First-principles data

WCl$_5$ on the hydroxylated (001) facet of monoclinic-phase HfO$_2$ bearing 7.6 bridging OH nm⁻², 0.95 intact molecules per nm² | r2SCAN+rVV10 (remark: a bond of the surface opens) | adsorption-induced deformation energy of the surface 2.99 eV | adsorbate preparation energy 1.91 eV | interaction energy between the distorted adsorbate and distorted surface -7.65 eV | E$_c$^nl contribution to E$_{ads}$ -0.66 eV | zero-point energy change upon adsorption (ΔZPE) 0.03 eV | highest adsorbate harmonic frequency 386 cm^-1
restructured bare β-Ga$_2$O$_3$(010) surface, recoil ejection of Ga from the surface, single trajectory, 20.55 eV given to the Ga 0.29 Å lower than the top atom of the slab (4 Ga-O bonds to the surface), directed 50° off the outward normal along a random unobstructed azimuth, 1.37 nm² lateral cell, 0 K | r2SCAN molecular dynamics | F$_{restoring}$ on Ga at t = 11.1 fs 3.12 eV/Å | F$_{restoring}$ on Ga at t = 23.45 fs 2.84 eV/Å | F$_{restoring}$ on Ga at t = 35.25 fs 1.44 eV/Å | F$_{restoring}$ on Ga at t = 49.18 fs 1.48 eV/Å | F$_{restoring}$ on Ga at t = 65.44 fs 1.08 eV/Å | F$_{restoring}$ on Ga at t = 80.62 fs 1.01 eV/Å
single H adatom on bare CoSi2(111), ending in a Si-Co-Si trilayer | r2SCAN+rVV10 | adatom–Si bond length (shortest) at the lowest-barrier diffusion transition state 1.51 Å | height above the topmost atom of the clean surface at the saddle point of the lowest-barrier hop 1.32 Å | Bader charge at the transition state of the lowest-barrier hop -0.60 e | abs(m$_s$) of the adatom from Hirshfeld partitioning, saddle point of the lowest-barrier hop 0.00 μ_B
solid Cu(C14H28N3OS)2 (C14H28N3OS has SMILES CC(C)N(C(=O)N=C([S-])N(C(C)C)C(C)C)C(C)C), molecular crystal, space group P$\bar{1}$, Z = 1 in the primitive cell | rev-vdW-DF2 (remark: this method missed its lab check on differences between like compounds; this functional's sublimation energies depend on the pseudopotentials) | ΔH$_{subl}$ at T = 298 K 206.6 kJ/mol
gas-phase reaction Ta(OH)$_2$I$_3$ + H$_2$O → Ta(OH)$_3$I$_2$ + HI | r2SCAN-D4//ωB97X-D3(BJ) (remark: the same calculation in ωB97M-V missed its lab check on activation energies) | TS enthalpy at 298 K relative to separated reactants (singlet pathway, step 2 of 2) -37.6 kJ/mol
a-InGaO (In:Ga = 1:2), O atom (bonded to 3 Ga at 1.84 to 1.90 Å), non-defective cell, melt-quench realization 4 | HSE06 on r2SCAN geometries (remark: such values missed their lab check; a learned potential made the glass) | ¹⁷O C_Q 5.27 MHz
a-GaZnO (Ga:Zn = 2:1), random atom, no defects introduced | LAK ΔSCF on r2SCAN geometries (remark: not checked against measurements; a learned potential made the glass) | avg. ΔBE(Ga 2p) (16 sites, vs. mean Ga BE of the defect-free film) -0.05 eV | Ga 2p BE shift vs. the defect-free film's Ga mean (lowest of 16 sites) -0.50 eV | shift in Ga 2p core-electron binding energy (ΔCEBE) from the Ga average of the film without defects, maximum of 16 sites 0.31 eV | Ga 2p XPS BE shift variability between sites (1 SD, n = 16) 0.22 eV | avg. ΔBE(O 1s) (64 sites, vs. mean O BE of the defect-free film) 0.04 eV | O 1s BE shift vs. the defect-free film's O mean (lowest of 64 sites) -1.07 eV
rhombohedral perovskite AlLaO$_3$, complex formed by nitrogen on the oxygen site and nitrogen on the oxygen site, charge-state-specific ground-state geometry | HSE06 (remark: rough, as the host's stress is far from linear; the supercell may bias an open shell's anisotropy; not checked against measurements) | rate of change of the formation energy with equibiaxial tensile strain in (001), charge +2, Fermi level at the top of the valence band -251 meV/% | strain derivative of the defect formation energy for uniaxial stress along [100] (tensile strain positive), charge state +2, E$_F$ at the VBM, minimum over defect orientations -77 meV/% | maximum strain derivative of the defect formation energy over orientations, uniaxial tension along [100], charge state +2, Fermi level at the VBM -15 meV/%
ZrO$_2$ in the antipolar Pbca structure, dual-substituted on the cation sublattice with 6.25% La and 6.25% Ta, epitaxial constraint: polar phase (001), biaxial strain 0%, orientation of lowest energy for this phase, 1 SQS, Zr$_{28}$La$_2$Ta$_2$O$_{64}$ | r2SCAN (remark: not checked against measurements) | shortest cell edge in the pseudocubic setting 5.079 Å | intermediate edge length of the pseudocubic cell 5.108 Å | maximum pseudocubic lattice parameter 5.309 Å
Si(100)-(2×1), with one OH and one H on each dimer, and every OH on the same side of the row, reaction O-H* + O-AlMe(OiPr)* → (O)2Al(OiPr)* + CH4 (later ligand exchange; following O-H* + AlMe2(OiPr) → O-AlMe(OiPr)* + CH4; the grafted Al is bonded to one O and one OH of the surface), 1.18 nm² cell | r2SCAN+rVV10 | post-step minus pre-step surface dipole moment per cell (outward positive, any released gas excluded) 0.39 e Å
AlSb, interstitial magnesium atom, charge state +2 | r2SCAN + T-matrix (remark: not checked against measurements; the defect's scattering is probably a little low; a charged defect's resonance can depend on the cell's size) | lowest phonon resonance frequency (sharp or broad resonance) in the scattering phase shifts 3.1 THz
fluorine interstitial (F_i) in a-In-Ga-Zn-O with In:Ga:Zn = 1:4:1, site where it relaxes to a fluoride ion in the -1 charge state, F coordinated to Ga (1.88 Å) and In (2.18 Å), Fermi level at the CBM, relative to ½F$_2$ | HSE06 (relaxed in HSE06) (remark: a learned potential made the glass; not checked against measurements; one site in one model) | E$_f$ (q = -1) -3.86 eV